Computed values

| compound | space group | case | functional | remark | result |
|---|---|---|---|---|---|
| AlN(0001), with NH2 on three in four of the top Al atoms and NH3 on the rest, carrying the product of N-H* + MoOCl4 → N-MoOCl3* + HCl | - | H2 adsorbed, 1.00 nm² cell | transition-state theory on ωB97M-V//r2SCAN+rVV10 | not checked against measurements; the polar slab has an unscreened field; the precursor's own reaction is doubtful; the reference surface relaxed to a lower form | E_a(molecular desorption, 250 °C) in the Arrhenius rate law 0.03 eV; lg(k_des/s⁻¹), molecular desorption, T = 150 °C 12.1; lg(k_des/s⁻¹), molecular desorption, T = 250 °C 12.2; lg(k_des/s⁻¹), molecular desorption, T = 350 °C 12.2; lg(k_des/s⁻¹), molecular desorption, T = 450 °C 12.2 |
| free pair of neutral barium and lanthanum atoms | - | lowest-energy electronic solution found, vs. two non-interacting atoms | scalar-relativistic CCSD(T) | not checked against measurements | interaction energy at a separation of 1.5 Å 65.65 eV; interaction energy at a separation of 1.6 Å 46.23 eV; interaction energy at a separation of 1.8 Å 22.81 eV; interaction energy at a separation of 2 Å 10.90 eV; interaction energy at a separation of 2.2 Å 4.933 eV; interaction energy at a separation of 2.4 Å 1.946 eV |
| amorphous Ga2O3 | - | Ga atom (bonded to 5 O; 3.69 Å from the defect) at interstitial H (charge -1; as H on metal; nearest metals Ga at 1.6 Å, Ga at 2.8 Å, Ga at 2.9 Å, Ga at 3.0 Å and Ga at 3.2 Å) | HSE06 on r2SCAN geometries | such values missed their lab check; a learned potential made the glass; usually not the lowest form at this charge | ⁷¹Ga quadrupolar coupling constant C_Q -10.2 MHz |
| low-density amorphous InGaZnO4 (5.24 g/cm³) | - | Zn atom (bonded to 4 O; 2.95 Å from the defect) at an O vacancy (charge 0; the missing O was bonded to 1 Ga and 2 Zn; nearest metals Ga at 1.6 Å, Zn at 1.7 Å, Zn at 2.1 Å, Zn at 2.9 Å and Ga at 3.0 Å) | r²SCAN | such values missed their lab check; a learned potential made the glass; includes a lasting rearrangement of the glass | ⁶⁷Zn C_Q -15.6 MHz; η_Q 0.50 |
| quartz (SiO2) | P3_221 | C(Si)-C(O) associate, charge +1, spin 1/2, about C1 symmetry, nucleus: C with 2 O at 1.28 Å and 1 C at 1.45 Å, part of the defect, 1.45 Å from the atom with the most spin | HSE06 | - | smallest-magnitude principal value of the ¹³C hyperfine tensor 0.21 MHz; intermediate-magnitude principal value of the ¹³C hyperfine tensor -23.4 MHz; largest-magnitude principal value of the ¹³C hyperfine tensor -26.5 MHz; core contribution to A_iso(¹³C) -9.02 MHz |
| fluorite-type Al2Pt | - | - | r²SCAN | not checked against measurements | ρ₀λ product (constant mean free path approximation) 8.18 ×10⁻¹⁶ Ω m² |
| amorphous 1:3:6 indium-gallium-zinc oxide | - | O atom (bonded to 1 In, 1 Ga and 1 Zn; 3.26 Å from the defect) at interstitial H (charge -1; as a hydroxyl; nearest metals Ga at 2.4 Å, Zn at 2.6 Å, In at 2.7 Å, In at 2.7 Å and Zn at 3.0 Å) | HSE06 on r2SCAN geometries | such values missed their lab check; a learned potential made the glass; metals trap two of the electrons, and in HSE06 such forms are almost never as stable as charge +1 | ¹⁷O quadrupolar coupling constant C_Q 5.01 MHz |
| O vacancy decorated with 2 Cl atoms near the amorphous SiO2/amorphous InGaZnO4 interface | - | 0.8 Å from interface 1 on the amorphous InGaZnO4 side | r²SCAN | one site in one model; a lower structure may be missing; includes a wider rearrangement of the stack; not checked against measurements | binding energy against dissociation into 2 free Cl atoms (positive = bound), at E_F = E_V + E_g/2 of amorphous InGaZnO4 3.35 eV; −ΔE for the capture of 2 free Cl atoms, E_F at the CBM of a-InGaZnO4 4.86 eV |
| reaction CCHO* + O* → CCO* + OH* on the Ir(211) surface | - | - | r2SCAN+rVV10//rev-vdW-DF2 | not checked against measurements | Δ_rE for separately adsorbed species 0.07 eV |
| gas-phase electron–ZrO2 collision process yielding the ZrO⁺ fragment ion, a neutral O atom and 2 free electrons | - | - | ωB97M-V//ωB97X-D3(BJ) | not checked against measurements | thermodynamic threshold energy at 0 K 13.07 eV |
| interstitial O near the interface of amorphous Al2O3 on amorphous InGa3Zn2O8 | - | 0.9 Å into the amorphous InGa3Zn2O8 from interface 2, bonded to 1 Al + 1 In + 1 O at charge +2, bonded to 1 Ga + 1 In + 1 Zn at charge -2 | HSE06 | one site in one model; a metastable level; the glass itself may hold the carrier; this method missed its lab check | trap energy E_T − E_V for the +1/0 transition, with respect to the a-InGa3Zn2O8 valence band 0.62 eV; conduction band minimum of amorphous InGa3Zn2O8 minus the (+1/0) charge transition level 2.24 eV; trap energy E_T − E_V for the +1/0 transition, with respect to the a-Al2O3 valence band 0.24 eV; conduction band minimum of amorphous Al2O3 minus the (+1/0) charge transition level 5.20 eV |
| OH-terminated m-ZrO2(-111) (4.5 bridging OH nm⁻²) | - | surface O atom (bonded to 3 Zr, and to Zr of the adsorbate; 0.9 Å below the adsorbate-free surface's top heavy atom) beside the adsorbed product of the step O-Zr(NMe2)3* + O3 → O-Zr(NMe2)2(NMeCH2-OOOH)* (earlier: Zr(NMe2)4 binds at O-H and loses NMe2 as HNMe2), adsorbed at a surface density of 0.75 × 10¹⁴ per cm² | r2SCAN+rVV10 | the product may have lower forms | shortest O–Zr bond length 2.21 Å; max. O-Zr bond distance 2.34 Å; bond length between surface O and adsorbate Zr 2.20 Å |